Computed values

We ran r2SCAN on r2SCAN+rVV10 geometries on a surface W atom (bonded to 10 W, and to O of the adsorbate; level with the adsorbate-free surface's top heavy atom; one of 3 alike) beside intact adsorbed OH on bare W(110) (coverage 0.88 per nm²) and found that its W Bader charge (ground state) is 0.14 e, its Bader charge of W with the core hole (hole charge included) is -0.41 e and its difference between the highest and lowest initial-state W 4f7/2 shifts of like atoms is 0.12 eV.

We ran DFT (r2SCAN) on borosilicate glass (4 B : 15 Si) with a single W interstitial (q = 0 e, averaged over the simulation cells) (remark: the glass is a bond-switching model; a saddle is unconfirmed) and found that its Bader charge of W at the transition state of migration is 0.74 e, its saddle-point net spin moment for migration is 1 Bohr magnetons, its NN distance of W (migration transition state, TS) is 1.98 angstrom and its E$_{strain}$ of the glass (transition state of migration) is 8.07 eV.